Simulation summary

[DFT (LDA)] (Be, Hf) co-doped layered hexagonal AlN with 12.5% Be and 12.5% Hf on the cation sites, layers held flat, zero pressure, one Al36Be6Hf6N48 SQS (remark: not checked against measurements): energy above the wurtzite phase = 134.2 meV per formula unit
[r2SCAN+rVV10 on rescaled rev-vdW-DF2 geometries] C out-diffusion at the Si-terminated C49-TiSi2(021) surface, axes a < c < b, 1.2 C atoms/nm², from its most stable site up to 2.37 Å deep to that on the surface (remark: not checked against measurements; the real surface would probably be partly covered by its own adatoms): overall classical barrier height (ZPE excluded) = 0.75 eV
[PBEsol ΔSCF on r2SCAN+rVV10 geometries] (010)-oriented β-Ga2O3 with a hydroxylated surface (terminal OH: 5.8 × 10¹⁴ cm⁻², bridging OH: 5.8 × 10¹⁴ cm⁻²), C atom (in C6H18N3Zr; bonded to 3 H and N; one of 6 alike) of the adsorbed product of the step O-H* + Zr(NMe2)4 → O-Zr(NMe2)3* + HNMe2, surface coverage 0.73 nm⁻² (remark: its lab check passed, but had no case like this; the product may have lower forms): C 1s BE (vs. E_vac of the adsorbate-free surface, one-point calibration to experiment) = 290.11 eV
[HISS] F occupying the oxygen site in a-InGaZnO4, average over sites (remark: a learned potential made the glass; not checked against measurements; some of the neutral vacancies are shallow in r2SCAN, and may ionise in a larger cell): Fermi level, counted upwards from the conduction band minimum, at which the ion takes two electrons and parts into a neutral O vacancy and a distant ion (charge +1) = 0.27 eV
[optB88-vdW//rev-vdW-DF2] NH* on Al/Ni-terminated NiAl(110) precovered with 7.5 Al(CH3)/nm², 0.94 nm² of surface per periodic cell (remark: the same calculation in rev-vdW-DF2 missed its lab check on clean surfaces; an adsorbed state may be short-lived): formation energy ΔE_f with respect to gaseous NH3 and H2 = 0.24 eV, shift in adsorption energy vs. the clean surface (positive if weaker) = 0.66 eV
[HSE06 on r2SCAN geometries] amorphous In-Ga-O with In:Ga = 1:5, O atom (bonded to 1 In and 2 Ga; 2.70 Å from the defect) at an O vacancy holding one H (charge +1; as H on metal; the missing O was bonded to 1 In and 2 Ga; nearest metals Ga at 1.7 Å, Ga at 1.8 Å, In at 2.6 Å, Ga at 3.3 Å and In at 3.7 Å) (remark: such values missed their lab check; a learned potential made the glass): C_Q(¹⁷O) = 4.32 MHz
[rev-vdW-DF2] CH adsorbed on Rh(100), 1.16 nm² of surface per periodic cell: work function at a coverage of 6.9 per nm² = 4.42 eV, average Bader charge per adsorbate at a coverage of 6.9 nm⁻² = -0.43 e, work function at a coverage of 7.7 per nm² = 4.33 eV, average Bader charge per adsorbate at a coverage of 7.7 nm⁻² = -0.41 e, work function at a coverage of 8.6 per nm² = 4.24 eV, average Bader charge per adsorbate at a coverage of 8.6 nm⁻² = -0.39 e
[DFT-PBEsol] diffusion of the pair of substitutional As and a vacancy on Si sites along the coincidence interface of tetragonal MoSi2(110) with Ti-terminated TiN(111), 4:9 supercell match, relative rotation 0.1°, with the strain (0.9% and 0.6%) applied to TiN (remark: the same calculation in r2SCAN missed its lab check; an idealized interface): [-111] migration barrier = 2.38 eV, E_a for in-plane migration perpendicular to [-111] = 2.38 eV, excess migration barrier over bulk for the easiest direction = 1.47 eV, migration barrier in the easiest direction minus the bulk's, plus the segregation energy = 0.29 eV
[RPBE ΔSCF on r2SCAN+rVV10 geometries] clean (111) surface of copper, O atom (bonded to C and Si; one of 2 alike) of intact adsorbed SiPh(OMe)3, surface coverage 0.67 nm⁻² (remark: not checked against measurements; the hole is probably overscreened in this small cell; a charge-transfer final state, so the main line may lie higher): core-level O 1s binding-energy shift (relative to O bonded to C and Si in gaseous SiPh(OMe)3, after adding the adsorbate-free surface's work function) = 0.05 eV
[ωB97X-D3(BJ)] gas-phase reaction Ru(cymene) + Si(OH)(NH2)3 → RuH(OSi(NH2)3)(cymene), second reactant: a molecular model of a silanol on nitride; surface modeled: silicon nitride; cymene: p-cymene (remark: the new group bends back onto the metal, which a surface may not allow): Mayer bond order of the product's new ruthenium–oxygen bond = 0.50
[ωB97M-V/SMD//B3LYP-D4] first transition state in the aqueous cleavage of the Si-B bond of SiH2(OH)-BH3⁻ (a cluster model of boron-doped silicon) by acid hydrolysis with H3O⁺, 3 further explicit waters, etchant at 1 mol/L, direct path with no adduct; at this point: H transfer: Wiberg bond order between the central Si and the leaving B = 0.99, IAO partial charge of the central Si = 0.97 e, IAO partial charge of the leaving boron atom = -0.57 e
[r2SCAN with HSE06 band edges] C1 N4 Si2 in No. 41, Ir_C center (remark: such peaks were too low in GaN): E_em (radiative e⁻ capture, initial charge 0) = 2.39 eV
[r2SCAN+rVV10] perovskite BaTiO3 with 2 K for Ba and 1 O vacancy in 8 formula units, lowest arrangement found, stress-free, space group Cm (remark: not checked against measurements): ECoN(K) = 11.4, maximum K displacement from the ideal position = 0.07 Å, mean distance between titanium and its coordinating neighbours = 1.926 Å, d_min of Ti bonds = 1.821 Å, ECoN(Ti) = 4.8, maximum Ti displacement from the ideal position = 0.24 Å
[RPBE//r2SCAN+rVV10] clean GaAs(111)B-2×2, reaction PH2C(CH3)3(g) → PHC(CH3)3* + H* (dissociative adsorption) at two atoms of one trimer (bare As and bare As), 1.66 nm² cell (remark: r2SCAN+rVV10 missed its lab check on barriers): surface reaction barrier from the adsorbed reactant, E_act = 2.06 eV, ΔE‡ measured from the infinitely separated reactants = 2.34 eV, reverse barrier = 1.35 eV, overall kinetic barrier (largest cumulative energy climb between any state and a later one) = 2.34 eV
[harmonic transition-state theory on rev-vdW-DF2] PH3(ads) → PH2(ads) + H(ads) on hexagonal MoSi2(10-11) (Si termination) (remark: this method missed its lab check on barriers; the surface itself rearranges): base-10 logarithm of the per-site reverse rate constant in s⁻¹ at 300 °C and unit coverages = 1.6
[DFT-r2SCAN] amorphous In-Ga oxide (In:Ga = 2:1), Ga atom (bonded to 5 O; 3.72 Å from the defect) at an O vacancy with one H 2.8 Å away (charge -1; as H on metal; the missing O was bonded to 2 In and 2 Ga; the metals nearest to the vacant site are In at 1.8 Å, Ga at 1.9 Å, In at 2.2 Å, Ga at 2.5 Å and Ga at 3.6 Å) (remark: such values missed their lab check; a learned potential made the glass; metals trap two of the electrons, and in HSE06 such forms are almost never as stable as charge +1; includes a lasting rearrangement of the glass): NQCC C_Q for Ga-71 = -5.6 MHz, asymmetry η_Q of the quadrupole coupling tensor = 0.49
[PBEsol on HSE06 geometries] cubic Y2O3, Sc_Y center, charge +1, spin 1/2, on the Y site with 6 O at a mean 2.28 Å, about C1 symmetry, nucleus: Y with 6 O at 2.22 to 2.34 Å, 2.34 Å from the atom with the most spin: net spin within the atom's Voronoi cell = -0.008 electrons
[r2SCAN on HSE06 geometries] alpha-Al2O3 in R-3c, Ga on Al's site next to Y on Al's site, charge -1, spin 1/2, about C1 symmetry, nucleus: Al with 6 O at 1.70 to 2.05 Å, 3.82 Å from the atom with the most spin (remark: this charge is never the stable one; the isotropic part lacks core polarization): isotropic component of the aluminum-27 hyperfine interaction = 25.9 MHz, ²⁷Al dipolar hyperfine coupling b (A_∥ = a_iso + 2b) = 1.40 MHz
[ωB97X-D3(BJ)] transition state for the protolysis reaction SnCl4 + (CH3)2NNH2 → Sn(CH3N(CH3)NH)Cl3 + HCl in the gas phase, singlet pathway: imaginary frequency magnitude = 498 1/cm, net Hirshfeld charge on the first reactant moiety = -0.17 e
[HSE06 on r2SCAN geometries] amorphous In-Ga-Zn oxide (In:Ga:Zn = 2:3:1), In atom (bonded to 6 O; 3.86 Å from the defect) at interstitial H (charge +1; as a hydroxyl; nearest metals In at 2.5 Å, In at 2.6 Å, In at 2.8 Å, In at 2.9 Å and Ga at 3.1 Å) (remark: such values missed their lab check, which had only other elements; a learned potential made the glass): C_Q(¹¹⁵In) = 237 MHz
[DFT-r2SCAN] wurtzite GaN in P63mc, Fe on Ga's site next to interstitial H, in its lowest form at each charge (remark: not checked against measurements): P_min (q = 0), lowest principal value of the elastic dipole tensor P_ij (P > 0 for expansion) = 6.9 eV, intermediate eigenvalue of the elastic dipole tensor in charge state 0 (positive for lattice expansion) = 7.3 eV, largest principal value of the elastic dipole tensor in charge state 0 (positive for lattice expansion) = 12.5 eV
[DD-PBE0 on HSE06 geometries] 3C-SiC, Ag_Si center, 3C polytype, charge 0, spin 3/2, about Td symmetry, nucleus: Si with 4 C at 1.88 to 1.89 Å, 6.18 Å from the atom with the most spin, mean of 12 alike: net spin within the atom's Voronoi cell = 0.004 electrons
[HSE06 on r2SCAN+rVV10 geometries] Al0.75Sc0.25N in the sodium chloride structure with Si occupying 4.17% of the cation positions and C occupying 4.17% of the anion positions, zero pressure, one Al34Sc12Si2C2N46 SQS (remark: this method missed its lab check): calculated band-gap energy (counting any defect levels) = 2.67 eV
[RPBE//rev-vdW-DF2] CH3 adsorbed on Si-terminated IrSi(011) (axes b < a < c) precovered with 4.4 PF3 per nm², 1.57 nm² of surface per periodic cell (remark: the same calculation in rev-vdW-DF2 missed its lab check on clean surfaces): energy of adsorption (negative = exothermic) = -1.71 eV, shift in adsorption energy vs. the clean surface (positive if weaker) = 0.59 eV
[transition-state theory with Eckart tunneling on r2SCAN-D4//ωB97X-D3(BJ)] reaction of SiH2Cl2 with H2 to form SiH3Cl and HCl in the gas phase (remark: the same calculation in ωB97M-V missed its lab check on rates): base-10 logarithm of the limiting high-pressure rate constant k_∞ in cm³ molecule⁻¹ s⁻¹ at 100 °C = -40.3, base-10 logarithm of the limiting high-pressure rate constant k_∞ in cm³ molecule⁻¹ s⁻¹ at 200 °C = -34.3, base-10 logarithm of the limiting high-pressure rate constant k_∞ in cm³ molecule⁻¹ s⁻¹ at 300 °C = -30.3, base-10 logarithm of the limiting high-pressure rate constant k_∞ in cm³ molecule⁻¹ s⁻¹ at 400 °C = -27.5
[DD-r2SCAN] monoclinic HfO2 in P21/c, vacancy of O next to interstitial H, on the O site with 4 Hf neighbours at a mean 2.20 Å, net spin 0 μB at charge -1 and 1 μB at charge -2 (remark: such values missed their lab check): ΔE_rel at q = -1, initial geometry q = -2 = 0.82 eV, electron–phonon coupling strength (Huang–Rhys factor) in charge state -1, from the geometry of charge state -2 = 22, effective vibrational energy ħΩ of the charge -1 state along the -1/-2 configuration coordinate = 29 meV, ΔE_rel at q = -2, initial geometry q = -1 = 0.74 eV, electron–phonon coupling strength (Huang–Rhys factor) in charge state -2, from the geometry of charge state -1 = 19, effective vibrational energy ħΩ of the charge -2 state along the -1/-2 configuration coordinate = 29 meV
[DFT-HSE06] zinc-blende SiGe in F-43m, vacancy of Si next to interstitial O, an ordered alloy, net spin 0 μB at charge 0 and 1 μB at charge -1 (remark: the same atoms are lower as another defect; such values missed their lab check): ΔE_rel at q = 0, initial geometry q = -1 = 0.12 eV, electron–phonon coupling strength (Huang–Rhys factor) in charge state 0, from the geometry of charge state -1 = 9.6, effective vibrational energy ħΩ of the charge 0 state along the 0/-1 configuration coordinate = 13 meV, ΔE_rel at q = -1, initial geometry q = 0 = 0.14 eV, electron–phonon coupling strength (Huang–Rhys factor) in charge state -1, from the geometry of charge state 0 = 10, effective vibrational energy ħΩ of the charge -1 state along the 0/-1 configuration coordinate = 13 meV
[DFT-HSE06] α-quartz SiO2 in P3221, P on Si's site next to Sn on Si's site, net spin 0 μB at charge +1 and 1 μB at charge 0: (+1/0) donor level above the valence band = 4.89 eV, (+1/0) donor level below the conduction band = 2.94 eV
[HSE06-D3(BJ)//r2SCAN+rVV10] β-Si3N4(0001) facet functionalized with F at 6.0/nm² and NH at 6.0/nm², etch step (*N)2(*NH)SiF + Cl(g) → (*N)2SiClF + *NH• (Cl• breaking the Si-N back bond (to *NH), from the Si side), simulation cell with a 1.50 nm² cross-section parallel to the surface (remark: not checked against measurements; the gas has taken charge in one state, which semilocal DFT tends to put too low; without the halogen atom's spin-orbit coupling): reactant adsorption energy before reaction (negative means binding) = -0.08 eV
[HSE06 on r2SCAN geometries] amorphous In-Ga-Zn oxide (In:Ga:Zn = 2:1:3), O atom (bonded to 3 In and 1 Zn; 3.28 Å from the defect) at interstitial H (charge +1; as a hydroxyl; nearest metals Zn at 2.4 Å, Zn at 2.4 Å, In at 2.5 Å, In at 2.6 Å and In at 2.7 Å) (remark: such values missed their lab check; a learned potential made the glass): C_Q(¹⁷O) = 1.11 MHz
[rev-vdW-DF2] CH2CHCH2-precovered Ir(111) (2.9 CH2CHCH2 per nm²) with adsorbed HCOOH, 1.03 nm² of surface per periodic cell: smallest bond length between O of the adsorbate and Ir of the surface = 2.27 Å, longest intra-adsorbate O-C bond length = 1.31 Å, r(C–H) within the adsorbate = 1.10 Å, r(O–H) within the adsorbate = 1.04 Å
[HSE06 ΔSCF] SiO2/Si3N4, Si atom (bonded to 3 N at 1.72 to 1.75 Å and 1 Se at 2.29 Å; bonded to the added Se; 6.0 Å into the amorphous Si3N4 from the other interface) at an N dangling bond (backed by two Si) with Se in place of the N (charge +1; spin moment 1 μB; 5.5 Å into the amorphous Si3N4 from the interface) in a stack (remark: atoms' shifts narrowly missed their lab check; one small model of the interface; the mean of any spin-split line; the frozen core made Si's shifts 12% too large in test molecules): E_B − ⟨E_B⟩ for Si 2p (average taken inside the amorphous Si3N4 without the defect) = 0.96 eV